Simulation summary

Task: estimate the DFT-HSE06 result for B2 RuTi (+4.5% shear strain between [001] and [110]).
Answer: minimum optical phonon frequency ω_min at the Γ point (imaginary modes negative) 219.2 cm⁻¹

Q: What does MACE-MPA-0 (machine-learned potential) give for Sc2Ba2AsP (Imma)?
A: The polycrystalline shear wave velocity is 1.743 km s⁻¹ and the Debye temperature from elastic constants is 181.5 K.

Q: What does r2SCAN+rVV10 give for NiPSe3 (C2/m) (+1.2% biaxial strain in the (001) plane) (remark: not the ground state)?
A: The magnetization M is 0.40 Bohr magnetons per atom.

Q: What does MS1 give for KAu (P-6m2)?
A: The calculated lowest direct bandgap is 2.366 eV.

Task: estimate the r2SCAN-L result for Al4NAs3 (Amm2).
Answer: calculated bandgap energy 0.00 eV

Task: estimate the DFT (LDA) result for GaIn2N3 (P-3m1).
Answer: average volume per atom 11.2 Å³ per atom

Q: What does DFT-HSE06 give for TiNb2TaC4 (Pmmm) (remark: doubtful: it includes the strain energy of another functional's geometry)?
A: The enthalpy of formation is -0.81 eV/atom.

Q: What does SCAN+rVV10 give for ZnRu3 (P-6m2) (-1% biaxial strain in the (10-10) plane)?
A: The calculated bandgap energy is 0.00 eV.